{"compound": "non-crystalline InGaZnO4", "system": "In atom (neighbours O at 2.15, 2.15, 2.19, 2.19, 2.23 and 2.24 Å; nearest metal Ga at 2.96 Å; 4.83 Å from the defect) at an O vacancy (charge +1; the missing O was bonded to 1 In, 1 Ga and 1 Zn; nearest metals Ga at 1.7 Å, Zn at 2.1 Å, In at 2.2 Å, Zn at 2.8 Å and Zn at 3.0 Å)", "method": "LAK on r²SCAN geometries", "remark": "not checked against measurements; a learned potential made the glass; the isotropic part lacks core polarization; this form is never the stable one in HSE06", "isotropic ¹¹⁵In hyperfine coupling [MHz]": 30.0, "principal ¹¹⁵In hyperfine value (smallest in size) [MHz]": 28.6, "principal ¹¹⁵In hyperfine value (middle in size) [MHz]": 28.7, "principal ¹¹⁵In hyperfine value (largest in size) [MHz]": 32.7}